r²SCAN+rVV10 gives a surface O atom (bonded to Ta, and to Al of the adsorbate; 1.2 Å below the adsorbate-free surface's top heavy atom) beside the adsorbed product of the step O-H* + AlEt3 → O-AlEt2* + C2H6 on amorphous Ta₂O₅ bearing 4.7 OH groups per square nanometer (coverage 0.79 × 10¹⁴ cm⁻²) (remark: one small patch, and a learned potential made the glass; the surface is metastable, as it has a lower form; the product may have lower forms) a bonded O–Ta distance of 1.84 Å and an O–Al(ads) bond length of 1.80 Å.